DFT results

## bare Ru(0001), surface Ru atom (bonded to 9 Ru, and to C and Ga of the adsorbate; 0.1 Å above the adsorbate-free surface's top heavy atom; one of 3 alike) beside intact adsorbed GaMe3, coverage 0.99 per nm²
r²SCAN on r²SCAN+rVV10 geometries results
remark: at best metastable, as a reacted form is lower
ground-state q_Bader(Ru): -0.01 e
Bader charge on Ru in the core-hole state, including the charge of the hole: -0.27 e